DFT results

β-Si3N4(0001) with 6.0 NH2 and 6.0 NH per nm², N atom (in Cl2H2NSi; bonded to 2 H and Si; donating an H bond to N) of the adsorbed product of the step N-SiCl3* + NH3 → N-SiCl2(NH2)* + HCl (earlier: SiCl4 binds at N-H and loses Cl as HCl), coverage 0.67 per nm²; r2SCAN+rVV10 (remark: the product may have lower forms); minimum N–H bond length 1.01 Å; distance from N to its farthest bonded H neighbor 1.02 Å; bond length d(N-Si) 1.69 Å; H-to-acceptor separation in the H bond donated to nitrogen 2.08 Å; height relative to the topmost heavy atom of the surface before adsorption 2.0 Å